First-principles data

| formula | system | theory | Ta···F separation in the bond undergoing cleavage [Å] | Mayer bond order of the breaking Ta–F bond | H···O separation in the bond undergoing cleavage [Å] | Mayer bond order of the breaking H–O bond | forming Ta–O bond length [Å] | Mayer bond order of the developing tantalum–oxygen bond |
|---|---|---|---|---|---|---|---|---|
| first-order saddle point on the gas-phase protolysis pathway from Ta(CH₃O)₃F₂ + CH₃OH to Ta(CH₃O)₄F + HF | singlet PES | ωB97X-D3(BJ) | 2.87 | 0.15 | 1.55 | 0.15 | 2.00 | 0.81 |